DFT results

DFT-LDA gives a free-standing 2D crystal of Ca2FeO3Br in P4/nmm, tetragonal (number of layers: 1) (remark: not the ground state) a net magnetic moment of 0.6 μB/atom.